Simulation summary

formula  space group  method  result  experiment
zinc-blende AlP  F-43m  GGA-PBEsol  ν (Hill average) 0.275; polycrystalline longitudinal elastic wave velocity vl 7.936 km s⁻¹; polycrystalline shear wave velocity 4.421 km s⁻¹; Debye temperature (elastic) 536.2 K  Debye temperature = 687 K (300 K)
Heusler ScPd2In  -  GGA-PBEsol  c44 69.51 GPa; ν (Hill average) 0.360; polycrystalline longitudinal elastic wave velocity vl 4.612 km s⁻¹; polycrystalline shear wave velocity 2.158 km s⁻¹; Debye temperature (elastic) 280.9 K  -